Formula	Symmetry	Case	Functional	Remark	Mean electron mass [electron masses]
NaCu7O4	P2/m	-	DFT (PBEsol)	-	1.88
tetragonal TiHfPb2O6	P4mm, No. 99	+1.5% biaxial strain in the (100) plane, other dimensions held	DFT (PBE)	doubtful	0.58
orthorhombic ordered Hf0.75Zr0.25O2	Pmm2, No. 25	-1.6% biaxial strain in the (100) plane	DFT (PBEsol)	-	0.78
tetragonal Sn3CdO4	P4mm, No. 99	-	DFT-LDA	doubtful	0.92